First-principles data

r2SCANh run on WMo₂O₈ in P3̄m1 finished: E_form = -2.01 eV/atom
Boltzmann equation in r2SCAN+rVV10, with Mg's mass set to 65.4 run on ilmenite-type MgGeO₃ in R3̄, temperature: 300, grain: 20, mass of: Mg, mass: 65.4 finished: orientationally averaged lattice thermal conductivity κ_lat with boundary scattering in 20 nm grains and the mass of one element changed (r²SCAN-BTE, T = 300 K) = 5.02 W/(m·K)
HSE06, with r2SCAN's spin-orbit correction run on ordered Mg₀.₇₅Cd₀.₂₅O in Cmmm finished: computed photodiode Eg = 4.02 eV
r2SCAN+rVV10 run on La₃SnS₆ in Cm finished: computed direct band gap = 0.84 eV